ThAs2 (Pnma), holes / r2SCAN + SOC (remark: The undoped crystal's own electrons and holes change the coefficient by 10 μV/K or more up to 10²⁰ per cm³ at 300 K, up to 10²⁰ at 600 K and up to 10²⁰ at 900 K, and the second set's often at heavier doping and lower temperature too. Those values hang on the overlap, and on giving electrons and holes the same relaxation time. r2SCAN can close a real gap. HSE06 gives these bands no gap) / Seebeck coefficient at 300 K (doping 1e+18 per cm³) 19 μV/K / Seebeck coefficient at 300 K (doping 1e+19 per cm³) 22 μV/K / Seebeck coefficient at 300 K (doping 1e+20 per cm³) 42 μV/K / Seebeck coefficient at 300 K (doping 1e+21 per cm³) 27 μV/K